Crystal	System	Theory	on-site IFC of Si (softest axis) [eV/Å²]	Intermediate principal on-site spring constant k_mid of silicon [eV/Å²]	on-site force constant of Si along the stiffest direction [eV/Å²]
ZnTe	Si_Zn defect, neutral, Si relaxed off the site, like an interstitial beside a vacancy	HSE06	4.1	6.7	6.7